Calculated properties

* tetragonal FeIr₂Pt (I-4m2): r2SCAN with spin–orbit coupling MAE density -20.0 MJ/m³, E_MAE -7.0 meV per magnetic atom, magnetization due to electron spin 0.77 T
* triclinic C₉H₁₁Cl₃N₂O₃ (P-1): r2SCAN+rVV10 average QTAIM charge of C 0.58 e, average QTAIM charge of H 0.14 e, average QTAIM charge of O -1.21 e, average QTAIM charge of N -1.32 e, average QTAIM charge of Cl -0.17 e